{"compound": "F48 Ge7 Sn8 W1", "space_group": "Fmmm", "method": "r2SCAN0", "mass per unit volume [g/cm3]": 3.63, "energy relative to competing phases [meV atom⁻¹]": 48}
{"compound": "Pd15P2", "space_group": "R-3", "method": "r2SCAN+rVV10", "mass per unit volume [g/cm3]": 10.99, "energy relative to competing phases [meV atom⁻¹]": 2, "cohesive energy of the solid [eV atom⁻¹]": 4.61, "DOS at EF [per eV per atom]": 0.35}
{"compound": "Os2 Si2 U1", "space_group": "I4/mmm", "method": "DFT (PBEsol)", "maximum on-site magnetic moment [μ_B]": 1.40, "saturation magnetic polarisation Js [T]": 0.00, "magnitude of the spin polarisation of the Fermi-level density of states [%]": 0.00, "ferromagnetic stabilization energy relative to the lowest competing magnetic order [meV per magnetic atom]": -25}
{"compound": "B26 N27 Rh1", "space_group": "Cm", "method": "r2SCAN+rVV10", "mean atomic volume [Å3/atom]": 9}